ωB97M-V/SMD//B3LYP-D4 gives the first intermediate in the aqueous cleavage of the Hf-O bond of Hf(OH)3-OY(OH)2(H2O) (a cluster model of doped or mixed HfO2) by HF with H3O⁺ (3 further explicit waters, etchant at 1 mol/L, its parts already together, a path on which the metal first binds the new group; at this point: with the bond whole and a new group other than water on the metal) a WBI of the Hf–O bond to the leaving group of 0.42. ωB97M-V/SMD//B3LYP-D4 predicts that the first transition state in the aqueous cleavage of the Hf-O bond of Hf(OSiH3)2(OH)-OSiH3 (a cluster model of a silicate of Hf) by HCl (3 further explicit waters, etchant at 1 mol/L, its parts already together, a path on which the metal first binds the new group; at this point: Hf-Cl forms) has a WBI of the Hf–O bond to the leaving group of 0.77, a partial charge on the central Hf from IAO population analysis of 1.70 e, a charge of the departing O atom in the intrinsic atomic orbital basis of -0.95 e and a forming-bond Hf–Cl Wiberg index of 0.14. ωB97M-V/SMD//B3LYP-D4 predicts that the intermediate minimum on the reaction profile for Hf–O scission by the F⁻ anion in the water-solvated HfO₂ model cluster Hf(OH)₃-OHf(OH)₃ (4 further explicit waters, etchant at 1 mol/L, a path on which the metal first binds the new group; at this point: with the bond whole and a new group other than water on the metal) has a WBI of the Hf–O bond to the leaving group of 0.46, a partial charge on the central Hf from IAO population analysis of 1.75 e, a charge of the departing O atom in the intrinsic atomic orbital basis of -0.82 e and a WBI(Hf–F, new bond) of 0.62. ωB97M-V/SMD//B3LYP-D4 predicts that the first transition state in the aqueous cleavage of the Hf-O bond of Hf(OH)3-OTi(OH)3 (a cluster model of doped or mixed HfO2) by HF2⁻ (3 further explicit waters, etchant at 1 mol/L, a path on which the metal first binds the new group; at this point: Hf-F forms) has a WBI of the Hf–O bond to the leaving group of 0.68 and a forming-bond Hf–F Wiberg index of 0.10.